{"compound": "Nb3Zr5", "space_group": "P4/mmm, no. 123", "method": "PET-OMAD-S (machine-learned potential)", "VRH shear modulus G [GPa]": 10.10, "polycrystalline Young's modulus (Hill) [GPa]": 29.20, "elastic stiffness c11 [GPa]": 107.9, "elastic stiffness c12 [GPa]": 97.51, "elastic stiffness c13 [GPa]": 81.60, "elastic stiffness c33 [GPa]": 92.04}
{"compound": "BrClFr2K2O", "space_group": "I4mm, no. 107", "method": "PET-MAD-S 1.6 (machine-learned potential)", "VRH shear modulus G [GPa]": 7.39, "polycrystalline Young's modulus (Hill) [GPa]": 18.79, "frequency of the highest optical mode at Γ in the computed cell [cm^-1]": 235.0, "energy of mixing ΔE_mix (reference states: Fr2K2OBr2 and Fr2K2OCl2, both in space group I4/mmm) [meV/atom]": 2.696, "Voigt-Reuss-Hill Poisson ratio ν_VRH": 0.271}
{"compound": "Ga2MgS4", "space_group": "P-42m, no. 111", "method": "PBEsol", "VRH shear modulus G [GPa]": 23.07, "polycrystalline Young's modulus (Hill) [GPa]": 59.65, "elastic stiffness c11 [GPa]": 73.09, "elastic stiffness c12 [GPa]": 54.19, "elastic stiffness c13 [GPa]": 31.20}
{"compound": "Ni2TaW3", "space_group": "Fmm2, no. 42", "method": "MACE-MPA-0 (machine-learned potential)", "VRH shear modulus G [GPa]": 74.43, "polycrystalline Young's modulus (Hill) [GPa]": 204.4, "frequency of the highest optical mode at Γ in the computed cell [cm^-1]": 254.9, "energy of mixing ΔE_mix (reference states: W2Ni and Ta2Ni, both in space group I4/mcm) [meV/atom]": -22.17, "Voigt-Reuss-Hill Poisson ratio ν_VRH": 0.373, "polycrystalline longitudinal elastic wave velocity vl [km s⁻¹]": 4.752}
{"compound": "Ni2Ta3", "space_group": "I4/mmm, no. 139", "method": "EAM (force field)", "VRH shear modulus G [GPa]": 32.23, "polycrystalline Young's modulus (Hill) [GPa]": 89.68, "elastic stiffness c11 [GPa]": 140.2, "elastic stiffness c12 [GPa]": 132.2, "elastic stiffness c13 [GPa]": 127.2, "elastic stiffness c33 [GPa]": 207.8}
{"compound": "AgNa2O4P", "space_group": "I-42m, no. 121", "method": "MACE-MPA-0 (machine-learned potential)", "VRH shear modulus G [GPa]": 17.72, "polycrystalline Young's modulus (Hill) [GPa]": 48.37, "elastic stiffness c11 [GPa]": 88.66, "elastic stiffness c12 [GPa]": 52.74, "elastic stiffness c13 [GPa]": 46.21, "elastic stiffness c33 [GPa]": 73.24}
{"compound": "HfN4Nb2V", "space_group": "P3m1, no. 156", "method": "PET-OMat-S (machine-learned potential)", "VRH shear modulus G [GPa]": 136.8, "polycrystalline Young's modulus (Hill) [GPa]": 355.1, "elastic stiffness c11 [GPa]": 499.1, "elastic stiffness c12 [GPa]": 178.4, "elastic stiffness c13 [GPa]": 183.7, "elastic stiffness c33 [GPa]": 555.0}
{"compound": "GeLaRhY", "space_group": "Amm2, no. 38", "method": "PET-MAD-S 1.6 (machine-learned potential)", "VRH shear modulus G [GPa]": 30.34, "polycrystalline Young's modulus (Hill) [GPa]": 79.95, "Voigt-Reuss-Hill Poisson ratio ν_VRH": 0.317, "polycrystalline longitudinal elastic wave velocity vl [km s⁻¹]": 4.013, "transverse sound velocity vt of the polycrystalline aggregate [km s⁻¹]": 2.076, "Debye temperature ΘD from the average sound velocity [K]": 240.6}
{"compound": "AuPd2Zn3", "space_group": "P4/mmm, no. 123", "method": "PET-OMAD-S (machine-learned potential)", "VRH shear modulus G [GPa]": 41.47, "polycrystalline Young's modulus (Hill) [GPa]": 113.6, "elastic stiffness c11 [GPa]": 190.5, "elastic stiffness c12 [GPa]": 116.6, "elastic stiffness c13 [GPa]": 134.6, "elastic stiffness c33 [GPa]": 159.5}
{"compound": "B4FeW", "space_group": "Immm, no. 71", "method": "r2SCAN", "remark": "doubtful", "VRH shear modulus G [GPa]": 152.5, "polycrystalline Young's modulus (Hill) [GPa]": 383.9, "Voigt-Reuss-Hill Poisson ratio ν_VRH": 0.259, "polycrystalline longitudinal elastic wave velocity vl [km s⁻¹]": 7.130, "transverse sound velocity vt of the polycrystalline aggregate [km s⁻¹]": 4.068, "Debye temperature ΘD from the average sound velocity [K]": 659.6}
{"compound": "Bi2K2O5", "space_group": "P1, no. 1", "method": "PBEsol", "VRH shear modulus G [GPa]": 14.74, "polycrystalline Young's modulus (Hill) [GPa]": 37.10, "frequency of the highest optical mode at Γ in the computed cell [cm^-1]": 602.6, "Voigt-Reuss-Hill Poisson ratio ν_VRH": 0.259, "polycrystalline longitudinal elastic wave velocity vl [km s⁻¹]": 2.896, "transverse sound velocity vt of the polycrystalline aggregate [km s⁻¹]": 1.652}
{"compound": "C2InNb4Zn", "space_group": "P-6m2, no. 187", "method": "MACE-MPA-0 (machine-learned potential)", "VRH shear modulus G [GPa]": 76.27, "polycrystalline Young's modulus (Hill) [GPa]": 196.3, "elastic stiffness c11 [GPa]": 257.6, "elastic stiffness c12 [GPa]": 108.4, "elastic stiffness c13 [GPa]": 104.9, "elastic stiffness c33 [GPa]": 234.8}
{"compound": "GeMg2SiSr2", "space_group": "P4mm, no. 99", "method": "HSE06", "VRH shear modulus G [GPa]": 33.85, "polycrystalline Young's modulus (Hill) [GPa]": 80.77, "elastic stiffness c11 [GPa]": 98.47, "elastic stiffness c12 [GPa]": 11.03, "elastic stiffness c13 [GPa]": 26.95, "elastic stiffness c33 [GPa]": 69.17}
{"compound": "Mg2NiO3", "space_group": "Immm, no. 71", "method": "rigid-ion Morse (force field)", "VRH shear modulus G [GPa]": 105.6, "polycrystalline Young's modulus (Hill) [GPa]": 264.0, "Voigt-Reuss-Hill Poisson ratio ν_VRH": 0.250, "polycrystalline longitudinal elastic wave velocity vl [km s⁻¹]": 8.331, "transverse sound velocity vt of the polycrystalline aggregate [km s⁻¹]": 4.808, "Debye temperature ΘD from the average sound velocity [K]": 752.7}
{"compound": "Cu3MoTi4", "space_group": "P4/mmm, no. 123", "method": "MACE-MPA-0 (machine-learned potential)", "VRH shear modulus G [GPa]": 44.90, "polycrystalline Young's modulus (Hill) [GPa]": 120.5, "elastic stiffness c11 [GPa]": 181.4, "elastic stiffness c12 [GPa]": 119.3, "elastic stiffness c13 [GPa]": 103.0, "elastic stiffness c33 [GPa]": 145.9}
{"compound": "LiScPtSn", "space_group": "F-43m", "method": "PET-OMAD-S (machine-learned potential)", "VRH shear modulus G [GPa]": 51.17, "polycrystalline Young's modulus (Hill) [GPa]": 132.6, "elastic stiffness c11 [GPa]": 140.9, "elastic stiffness c12 [GPa]": 92.11, "elastic stiffness c44 [GPa]": 83.59, "Voigt-Reuss-Hill Poisson ratio ν_VRH": 0.296}